| Formula | Symmetry | Case | Method | Result |
|---|---|---|---|---|
| Cr3Si-type Mo3Pt | - | titanium dopant on a molybdenum site (Ti_Mo), sublattice concentration 1/24 | DFT (PBEsol) | D(E) averaged from about 0.4 eV below to about 0.4 eV above EF 0.987 states/eV per atom |
| SrY2Sn9 | P4/mmm | scandium dopant on an yttrium site (Sc_Y), sublattice concentration 1/4 | DFT (PBEsol) | D(E) averaged from about 0.4 eV below to about 0.4 eV above EF 0.476 states/eV per atom |
| BaSrZn2 | R3m | neutral Zn vacancy (site 2 of 2), 28-atom cell | r²SCAN+SOC | D(E) averaged from about 0.4 eV below to about 0.4 eV above EF 0.930 states/eV per atom |
| FeCo3PtNi3 | R-3m | - | DFT (r2SCAN) | D(E) averaged from about 0.4 eV below to about 0.4 eV above EF 0.843 states/eV per atom; electron spin polarization in an energy window around EF -69.34 %; maximum site-projected spin moment 3.147 Bohr magnetons |
| BaMg2Si2 | I4/mmm | yttrium dopant on a barium site (Y_Ba), sublattice concentration 1/5 | DFT (PBEsol) | D(E) averaged from about 0.4 eV below to about 0.4 eV above EF 0.398 states/eV per atom |
| CoSe | R3m | - | r²SCAN+SOC | D(E) averaged from about 0.4 eV below to about 0.4 eV above EF 0.675 states/eV per atom |
| TiFeCoGa | F-43m | neutral vacant cobalt site (Va_Co), cell size N_atoms = 32 | hybrid DFT (HSE06) | D(E) averaged from about 0.4 eV below to about 0.4 eV above EF 0.216 states/eV per atom |
| Pd3Se2 | R32 | - | MS-B86bl | D(E) averaged from about 0.4 eV below to about 0.4 eV above EF 0.367 states/eV per atom |
| Y2CuGeBi | P63/mmc | neutral Y vacancy, 30-atom cell | hybrid DFT (HSE06) | D(E) averaged from about 0.4 eV below to about 0.4 eV above EF 0.289 states/eV per atom |
| Co5Ni3Si4 | Pm | - | r²SCAN+rVV10 | D(E) averaged from about 0.4 eV below to about 0.4 eV above EF 0.765 states/eV per atom |
| KV5S8 | C2/m | neutral vacant sulfur site (Va_S) (site 1 of 4), cell size N_atoms = 28 | optB88-vdW | D(E) averaged from about 0.4 eV below to about 0.4 eV above EF 0.739 states/eV per atom; electron spin polarization in an energy window around EF 42.93 %; total spin magnetic moment of the cell 19.63 Bohr magnetons; maximum site-projected spin moment 2.453 Bohr magnetons |
| Zr3GeSi | C2/m | neutral Zr vacancy (next to 4 Ge and 2 Si), 30-atom cell | rev-vdW-DF2 | D(E) averaged from about 0.4 eV below to about 0.4 eV above EF 0.723 states/eV per atom |
| BaZn2Al | R3m | - | WC | D(E) averaged from about 0.4 eV below to about 0.4 eV above EF 0.630 states/eV per atom |
| Pd3PtAu2Zn2 | I4mm | - | HSE03+SOC | D(E) averaged from about 0.4 eV below to about 0.4 eV above EF 0.247 states/eV per atom |
| VWRhPt | Pmmm | - | hybrid DFT (HSE06) | D(E) averaged from about 0.4 eV below to about 0.4 eV above EF 0.403 states/eV per atom |
| Sc4GeS2 | P21/m | - | DFT (PBEsol) | D(E) averaged from about 0.4 eV below to about 0.4 eV above EF 0.635 states/eV per atom |
| ZrNb3CN3 | P3m1 | oxygen dopant on a nitrogen site (O_N) (site 1 of 3), sublattice concentration 1/12 | hybrid DFT (HSE06) | D(E) averaged from about 0.4 eV below to about 0.4 eV above EF 0.294 states/eV per atom |
| Sr2Rh3PdGe4 | P-4m2 | neutral Ge vacancy (site 2 of 3), 30-atom cell | hybrid DFT (HSE06) | D(E) averaged from about 0.4 eV below to about 0.4 eV above EF 0.498 states/eV per atom |
| CoNi2Sb | P4/mmm | tin dopant on an antimony site (Sn_Sb), 25% Sn doping | vdW-DF-C09 | D(E) averaged from about 0.4 eV below to about 0.4 eV above EF 1.057 states/eV per atom |
| AgSb3 | R-3m | neutral vacant silver site (Va_Ag), cell size N_atoms = 52 | MGGAC | D(E) averaged from about 0.4 eV below to about 0.4 eV above EF 0.488 states/eV per atom |
| CeNi2Si2 | I4/mmm | - | DFT (PBEsol) | D(E) averaged from about 0.4 eV below to about 0.4 eV above EF 1.649 states/eV per atom |
| TaW2 | P63/mmc | - | LDA (VWN) | D(E) averaged from about 0.4 eV below to about 0.4 eV above EF 0.874 states/eV per atom |
| Ta2Sn3S2Se8 | P3m1 | - | vdW-DF3-opt1 | D(E) averaged from about 0.4 eV below to about 0.4 eV above EF 0.316 states/eV per atom |
| Nb3B2 | P4/mbm | - | HSE03 | D(E) averaged from about 0.4 eV below to about 0.4 eV above EF 0.265 states/eV per atom |